At the rev-vdW-DF2 level, the band of the C-H stretch of CH3 bonded to N (one mode per cell) at the reacting site after the step Hf-O-H* + SiH(NMe2)3 → Hf-O-SiH(NMe2)2* + HNMe2 (earlier: HfCl4 binds at O-H and loses Cl as HCl, then H2O replaces the grafted group's Cl with OH, releasing HCl (three times)) on low-cristobalite SiO$_{2}$(101) (single-silanol coverage: 4.9 nm⁻²) (slab model with a cell area of 1.6 nm²) (remark: the product may have lower forms) shows an average length of the stretching bonds of 1.105 angstrom.

At the HSE06 ΔSCF on r²SCAN+rVV10 geometries level, a C atom (bonded to H, 2 C and Ru, and to Hf of the surface) of intact adsorbed Ru(EtCp)2 on amorphous HfO2 with 6.7 F per nm² (coverage 0.84 per nm²) (remark: not checked against measurements; one small patch, and a learned potential made the glass; the surface is metastable, as it has a lower form) shows a core-level C 1s binding-energy shift (relative to C bonded to H, 2 C and Ru in gaseous Ru(EtCp)2, 1.43, 1.43 and 2.18 Å from its heavy neighbours) of 0.38 eV.

According to DFT (r2SCAN), an O atom (bonded to 2 In and 2 Ga; to 2 In and 1 Ga without the defect; 3.46 Å from the defect) at an O vacancy holding two H (charge +2; as one H on metal and a hydroxyl; the missing O was bonded to 2 Ga and 1 Zn; nearest metals Ga at 1.8 Å, Ga at 1.9 Å, Zn at 2.6 Å, Ga at 2.9 Å and Ga at 3.7 Å) in amorphous In-Ga-Zn oxide (In:Ga:Zn = 1:4:1) (remark: such values missed their lab check; a learned potential made the glass) has a C_Q(¹⁷O) of -2.06 MHz and a quadrupolar asymmetry parameter η$_{Q}$ of 0.75.

At the HSE06 (relaxed in HSE06) level, oxygen vacancy in amorphous In–Ga–Zn–O (In:Ga:Zn = 5:1:6) (average over sites) (remark: a learned potential made the glass; not checked against measurements; the RPA puts such levels lower in energy; leaves out sites that trap nothing, so probably too deep for the whole film; some of its traps are shallow in r2SCAN, and may ionise in a larger cell) shows an E$_{c}$ − ε(0/+2) of -0.16 eV and an ε(+2/0) below the CBM, with both charge states at the same site of -0.05 eV.

According to ωB97M-V//r²SCAN+rVV10, EtSH adsorbed on 4H-SiC(000-1), with one H on each top C atom (coverage 1.02 per nm², intact) (remark: not checked against measurements) has a binding energy to the surface (negative if bound) of -0.36 eV.

At the r²SCAN on r²SCAN+rVV10 geometries level, the reaction Si-O + H2 → Si-H + H-O of one molecule with one Si-O bond in a-SiOₓ (x = 1.75, Si$_{40}$O$_{70}$ model) (averaged over 3 representative bonds) (remark: barely checked against measurements; the glass is a bond-switching model; probably about 0.2 eV too low, to judge by coupled cluster on molecules) shows a relative TS energy ΔE$_{TS}$ (w.r.t. the gas-phase reactant and guest-free glass) of 2.86 eV and an activation energy relative to the molecule's lowest-energy state next to the bond of 2.71 eV.

According to LAK on r²SCAN geometries, an In atom (bonded to 6 O; 2.72 Å from the defect) at interstitial H (charge -1; as H on metal; nearest metals Zn at 1.7 Å, In at 1.9 Å, In at 2.7 Å, In at 3.1 Å and In at 3.2 Å) in amorphous In-Zn oxide (In:Zn = 2:1) (remark: such values missed their lab check, which had only other elements; a learned potential made the glass; usually not the lowest form at this charge) has a nuclear quadrupole interaction constant C_Q(¹¹⁵In) of -325 MHz.

At the DFT (r2SCAN) level, an In atom (bonded to 5 O and 1 H; to 6 O without the defect; 2.08 Å from the defect) at an O vacancy holding two H (charge 0; as two H on metals; the missing O was bonded to 2 In and 2 Zn; nearest metals Zn at 2.0 Å, In at 2.1 Å, Zn at 2.5 Å, In at 2.7 Å and In at 3.4 Å) in amorphous In-Zn oxide (In:Zn = 1:1) (remark: not checked against measurements; a learned potential made the glass; the structure isn't a minimum in HSE06; with the core hole its sign may differ) shows an In 1s binding energy shift in the initial-state approximation, relative to the In mean in the pristine film of 0.29 eV and an initial-state chemical shift of the In 1s XPS binding energy from the same atom's defect-free value of 0.36 eV.

According to harmonic transition-state theory on rev-vdW-DF2, the reaction cyclo[CH(SiI3)CHCHCHCH]* → (Cp)* + SiI3* on Si-terminated Mo5Si3(110) (remark: this method missed its lab check on barriers; the barrier may be far too high, as the path may not begin at the reactant's lowest pose; DFT didn't follow the whole path) has a log₁₀ of the forward rate constant k$_{f}$ (s⁻¹) at 200 °C of 5.1, a log₁₀ of the forward rate constant k$_{f}$ (s⁻¹) at 300 °C of 6.8, a log₁₀ of the forward rate constant k$_{f}$ (s⁻¹) at 400 °C of 8.0, a log10 of the reverse rate constant in s⁻¹ at 300 °C, per site at unit coverages of -0.7 and a log10 of the reactive sticking coefficient at 300 °C of 0.0.

At the PBEsol in Quantum ESPRESSO on r²SCAN+rVV10 geometries level, a shorted capacitor of polar (Pca21) Hf0.5Zr0.5O2 (001) between Al(111) electrodes (8 cation planes thick, ordered alloy, fcc Al strained to fit the film, abrupt single-domain model, polarization counted from cubic fluorite) (remark: not checked against measurements; the electrode is strained by up to 6.9%) shows an electric field in the film perpendicular to the interfaces (positive in the polarisation direction) of 1.0 MV/cm.

At the r²SCAN+rVV10 level, a cadmium atom occupying a gallium lattice site (CdGa) in gallium antimonide GaSb shows a nearest-neighbour Cd–Sb distance, charge state -1 of 2.72 angstrom and an off-centre displacement of the Cd atom at charge -1 of 0.01 angstrom.

According to DFT (r2SCAN), substitutional Zn on an Al site near the amorphous Al$_{2}$O$_{3}$/amorphous In$_{3}$GaZn$_{2}$O$_{8}$ interface (5.2 Å into the amorphous Al2O3 from interface 1, at a site bonded to 5 O, Fermi level at the VBM of amorphous In3GaZn2O8, against hcp Zn and fcc Al) (remark: one site in one model; not checked against measurements) has a defect formation energy in charge state 0 of 6.12 eV and a defect formation energy in charge state -1 of 6.33 eV.

At the r²SCAN-D4//ωB97X-D3(BJ) level, the reaction of GeCl(OCH$_{3}$)$_{3}$ with CH$_{3}$OH to form Ge(OCH$_{3}$)$_{4}$ and HCl in the gas phase (remark: the same calculation in ωB97M-V missed its lab check on activation energies) shows a H(TS) − H(separated reactants) at 298 K on the singlet (S = 0) surface of 38.7 kJ mol⁻¹.

According to HISS, oxygen vacancy near the GeO$_{2}$/Ge(111) interface (3.0 Å deep in the a-GeO$_{2}$ layer measured from interface 1, bonded to 2 Ge) (remark: one site in one model; shallow levels aren't counted) has a thermodynamically stable charge state across the entire band gap of Ge of 0.00 e.

According to DFT (r2SCAN), an O atom (bonded to 2 In and 1 Ga; 2.95 Å from the defect) at interstitial H (charge +1; as a hydroxyl; nearest metals Ga at 2.3 Å, Ga at 2.4 Å, In at 2.8 Å, Ga at 3.0 Å and Ga at 3.0 Å) in amorphous indium gallium oxide with an atomic In:Ga ratio of 1:2 (remark: such values missed their lab check; a learned potential made the glass) has a C_Q(¹⁷O) of -4.48 MHz and a quadrupolar asymmetry parameter η$_{Q}$ of 0.89.

According to HISS, a silicon dangling bond back-bonded to three silicon atoms near the interface of Al$_{2}$O$_{3}$ with Si(001) (0.5 Å into the Si from interface 2, the lower (001) face of Si against Al2O3, total charge 0, reaction: Si• + H2 → Si-H + H) (remark: one path at one site in one model; the same calculation in HSE06 missed its lab check) has a reaction energy from isolated reactants to isolated products of 0.99 eV.

According to rev-vdW-DF2, an ordered monolayer of the phosphonic acid C12H27O3P (R-PO(OH)2 → RPO3H* + ½ H2, R = dodecyl) on pristine Ru(10$\bar{1}$0) (2-molecule cell, 3.49 molecules/nm²) (remark: this kind of calculation missed its lab check; such changes were mostly too negative) has a work function shift ΔΦ on coating of -1.27 eV.

At the r²SCAN ΔSCF on HSE06+D3(BJ) geometries level, an O atom (bonded to 2 Hf at 1.93 to 1.96 Å with an angle of 139°; 3.7 Å from the defect's centre; 6.6 Å into the amorphous HfO2 from the other interface) at an O vacancy (charge 0; 6.2 Å into the amorphous HfO2 from the interface) in a stack of non-crystalline HfO$_{2}$ on top of a single WS$_{2}$ monolayer (remark: atoms' shifts narrowly missed their lab check; one small model of the interface) shows a ΔBE(O 1s) vs. the interior mean of defect-free amorphous HfO$_{2}$ of -0.59 eV.

At the rev-vdW-DF2 level, CH$_{2}$CH$_{2}$OH adsorbed on Mo(110) already carrying 5.3 I adatoms per square nanometre (periodic surface cell of 1.12 square nanometres) shows a d(O–H) in the adsorbate of 0.98 angstrom.

According to RPBE on rescaled r²SCAN geometries, a suspended 0.42 nm diameter [111]-oriented nanowire of cubic Mo-Al compound Mo$_{3}$Al (Pm$\bar{3}$n, #223) (8 atoms per unit cell, composition Al$_{2}$Mo$_{6}$) (remark: partly reconstructed from the ideal cut) has a maximum atomic magnetic moment of 0.54 Bohr magnetons, a minimum local magnetic moment (negative if antiparallel to the largest) of -0.21 Bohr magnetons and a summed site magnetic moments Σm_i per 8-atom cell of 1.38 Bohr magnetons.

At the LAK on r²SCAN geometries level, an O atom (bonded to 3 In; 3.32 Å from the defect) at interstitial H (charge -1; as a hydroxyl; nearest metals In at 2.3 Å, Zn at 2.3 Å, Zn at 2.6 Å, In at 2.7 Å and In at 2.8 Å) in non-crystalline In–Ga–Zn oxide with [In]:[Ga]:[Zn] = 3:1:1 (remark: such values missed their lab check; a learned potential made the glass; it may ionize in a larger cell; metals trap two of the electrons, and in HSE06 such forms are almost never as stable as charge +1) shows a C_Q(¹⁷O) of 4.37 MHz.

According to r²SCAN+rVV10, the etch step *Si + *NH2 + HBr(g) → *Si-Br + NH3(g) (HBr turning NH2 into NH3; once the site has reacted with 2 HBr) on β-Si$_{3}$N$_{4}$(0001) (clean surface) (lateral cell size: 1.50 nm²) (remark: a ligand bridges two atoms, which the equation doesn't show; the surface is metastable, as it has a lower form) has a ΔZPE of reaction (isolated reactants to isolated products) of 0.05 eV.

According to DFT (r2SCAN), vacancy-assisted niobium migration in cubic Ru-Al compound RuAl (Pm$\bar{3}$m, #221) (occupying the Al lattice site, associated with a missing Al atom) (remark: in the lowest pair an atom of Ru has filled the Al vacancy and left its own site empty) has a Bader charge of Nb in the lowest-energy configuration of 1.32 e, a Nb magnetic moment in the lowest-energy configuration of 0.01 Bohr magnetons, a ground-state relaxation volume of 3.9 Å³, a shortest Nb–Ru interatomic distance in the most stable configuration of 2.58 angstrom and a shortest Nb–Al interatomic distance in the most stable configuration of 2.98 angstrom.

At the HSE06 on r²SCAN geometries level, an O atom (bonded to 1 Ga and 2 Zn at 1.79 to 1.95 Å) in amorphous gallium zinc oxide with an atomic Ga:Zn ratio of 1:1 (no defects, quench #3) (remark: such values missed their lab check; a learned potential made the glass) shows a C_Q(¹⁷O) of 4.34 MHz.

According to HSE06 on r²SCAN+rVV10 geometries, Pca2₁ HfO$_{2}$ with Mg on 3.12% and Mo on 3.12% of the cation sites (no applied stress, one quasirandom Hf$_{30}$MgMoO$_{64}$ supercell, single-domain homogeneous reversal, Pbcm-mediated, O crossing from one side of the cation planes to the other) (remark: not checked against measurements) has a polarization reversal barrier of 189.1 meV per formula unit.

According to DFT (r2SCAN), an O atom (neighbours Ga at 1.80 Å (which has 4 O), Ga at 1.95 Å (5 O), Ga at 2.12 Å (4 O); 2.65 Å from the defect) at an O vacancy holding one H (charge 0; as H on metal; the missing O was bonded to 1 In and 2 Ga; nearest metals Ga at 1.8 Å, Ga at 2.2 Å, In at 2.2 Å, Ga at 2.9 Å and Ga at 3.3 Å) in amorphous In-Ga oxide (In:Ga = 1:5) (remark: not checked against measurements; a learned potential made the glass; it may ionize in a larger cell; this form is never the stable one in HSE06) has an isotropic hyperfine interaction constant of the ¹⁷O nucleus of -33.1 MHz, a principal ¹⁷O hyperfine coupling constant of smallest magnitude of -25.6 MHz, a ¹⁷O HFC tensor principal value of intermediate magnitude of -25.7 MHz and a largest-magnitude principal value of the ¹⁷O hyperfine tensor of -48.0 MHz.

At the DFT (PBEsol) level, Y,Si-codoped t-ZrO$_{2}$ (P42/nmc) with 12.5% Y and 6.25% Si on the cation sublattice and 3.12% of O sites vacant for charge compensation (relaxed lattice parameters and positions (zero stress), one Zr$_{26}$Y$_{4}$Si$_{2}$O$_{62}$ SQS, no configurational averaging) (remark: the same calculation in r2SCAN+rVV10 missed its lab check; the tetragonal cell is distorted, and is tetragonal only on average) shows an ε$_{r}$^S (static, mean) of 33.1, a smallest principal value of ε$_{r}$^S (static) of 28.4, an intermediate principal value of the clamped static dielectric tensor of 30.9 and a maximum principal value of the clamped static dielectric tensor (constant strain) of 39.8.

According to rev-vdW-DF2//r²SCAN+rVV10, the reaction Hf* + F* + Ga(NMe2)3(g) → Hf(NMe2)* + GaF(NMe2)2(g) at a top Hf atom (originally bonded to 6 F; already out on the surface, 6.3 Å from its lattice site) on fluorinated m-HfO$_{2}$($\bar{1}$11) with 18.3 F/nm² (restructured surface, 1.31 nm² supercell) (remark: not checked against measurements; includes a rearrangement of the surface; the surface has many rebuilt forms, and lower ones may exist; the surface is metastable, as it has a lower form) has a ligand uptake energy (negative = exothermic) of 0.21 eV.

At the r²SCAN+rVV10 on rev-vdW-DF2 geometries level, an ordered monolayer of the amine C18H39N (R-NH2 → RNH2*, R = octadecyl) on bare (100)-oriented ZrN surface (2-molecule cell, 3.82 molecules/nm²) (remark: not checked against measurements) shows a monolayer formation energy per molecule from the uncoated substrate and the vapor (negative values favorable) of -2.58 eV and a substrate workfunction (WF) before SAM deposition of 2.28 eV.

According to optB88-vdW//rev-vdW-DF2, Me-amd adsorbed on Al-terminated Ni2Al3(10-11) (Me-amd: N,N'-dimethylacetamidinate) (remark: the same calculation in rev-vdW-DF2 missed its lab check) has a formation energy relative to CH$_{4}$(g), NH$_{3}$(g) and H$_{2}$(g) of 1.67 eV.

According to harmonic transition-state theory on RPBE//rev-vdW-DF2, TiI4(ads) → TiI3(ads) + I(ads) on Al3Ti(110) (Al termination, Al precoverage 17.1 nm⁻²) (in-plane cell area 1.4 nm²) (remark: the saddle has no imaginary mode on a rigid slab; may be too fast, as any rise to the separated fragments isn't counted) has a log10 of the reactive sticking coefficient at 300 °C of -3.6.

According to DD-r²SCAN, a substitutional gold impurity adjacent to a substitutional selenium impurity (AuSi–SeSi) in Si (M$_{tot}$ = 2 μ_B at q = +1, M$_{tot}$ = 1 μ_B at q = 0) (remark: the spin is unsure; such barriers missed their lab check, and real ones can be far lower) has an electron capture barrier from Marcus theory (initial charge state +1) of 0.37 eV and an activation barrier for capture of a hole at charge 0, Marcus model of 0.20 eV.